Crystal & System & Method & Result \\
\hline
aqueous first transition state of Si-O bond cleavage by HF in Si(CH$_{3}$)(OH)$_{2}$-OSiH$_{3}$, an OSG low-k cluster model & no further explicit waters, etchant at 1 mol/L, associative path; at this point: Si-F forms and H transfer & ωB97M-V/SMD//B3LYP-D4 & Wiberg bond order between the central Si and the leaving O 0.69; net atomic charge of the silicon centre from intrinsic atomic orbitals 1.84 e; partial charge on the leaving oxygen from intrinsic atomic orbital analysis -1.03 e; Wiberg index of the developing Si···F bond 0.20 \\
the first intermediate in the aqueous cleavage of the Si-O bond of SiF3-OSi(OH)3 (a cluster model of SiO2) by H2O2 (keeping its O-O bond) & 3 further explicit waters, etchant at 1 mol/L, associative path; at this point: adduct & ωB97M-V/SMD//B3LYP-D4 & Wiberg bond order between the central Si and the leaving O 0.68; net atomic charge of the silicon centre from intrinsic atomic orbitals 2.02 e; partial charge on the leaving oxygen from intrinsic atomic orbital analysis -1.02 e \\